indium zinc oxide (amorphous, 1 In per 1 Zn), O atom (bonded to 3 In and 1 Zn; 3.03 Å from the defect) at interstitial H (charge -1; as a hydroxyl; nearest metals In at 2.3 Å, In at 2.7 Å, Zn at 2.8 Å, In at 2.8 Å and Zn at 3.0 Å) by r2SCAN (remark: such values missed their lab check; a learned potential made the glass; it may ionize in a larger cell; metals trap two of the electrons, and in HSE06 such forms are almost never as stable as charge +1; includes a lasting rearrangement of the glass) -> ¹⁷O quadrupolar coupling constant C_Q -1.93 MHz, EFG asymmetry parameter η 0.08
monoclinic (P21/c) ZrO2 with Ti on 6.25% of the cation sites, clamped to the polar phase's (001) plane at -3% biaxial strain, in its own lowest orientation, one quasi-random Zr30Ti2O64 cell by PBEsol (remark: not checked against measurements) -> pseudocubic short-axis length 4.879 angstrom, middle pseudocubic lattice parameter 5.091 angstrom, longest pseudocubic lattice constant 5.399 angstrom